Computed values

We ran HSE06 on r2SCAN geometries on an O atom (bonded to 1 In, 1 Ga and 1 Zn; 3.40 Å from the defect) at an O vacancy (charge +2; the missing O was bonded to 1 In and 2 Ga; nearest metals In at 2.5 Å, Ga at 2.6 Å, Ga at 2.8 Å, Zn at 3.3 Å and Zn at 3.3 Å) in amorphous InGaZnO4 of low density (4.75 g/cm³) (remark: such values missed their lab check; a learned potential made the glass) and found that its electric quadrupole coupling constant C_Q of the O-17 nucleus is 6.31 MHz.
When RuO4 adsorbed on a full inhibitor layer of 2,2,6,6-tetramethyl-3,5-heptanedione (enol) (bound by Hthd + OH* → C11H19O2* + H2O; 1.4 per nm²) on OH-terminated amorphous SiO₂ (4.1 OH nm⁻²) (simulation cell cross-section 1.45 nm²) is calculated with transition-state theory on HSE06-D3(BJ)//r2SCAN+rVV10 (remark: not checked against measurements; one patch of a glass that a learned potential made; the reference layer relaxed to a lower form; the slab has a lower form; with estimated vibrations), the Ea(molecular desorption, 250 °C) in the Arrhenius rate law is 0.36 eV, the log10 of the rate constant for non-dissociative desorption in s⁻¹ at 150 °C is 11.0, the log10 of the rate constant for non-dissociative desorption in s⁻¹ at 250 °C is 11.9 and the log10 of the rate constant for non-dissociative desorption in s⁻¹ at 350 °C is 12.4.